First-principles data

We ran r²SCAN on Pb3Sn2CdTe6 (C2/m) and found that its formation energy from the elements is -0.40 eV/atom.

We ran LDA on Ag3CuIn4Te8 (P-4) (remark: doubtful: it includes the strain energy of another functional's geometry) and found that its formation energy from the elements is -0.19 eV/atom.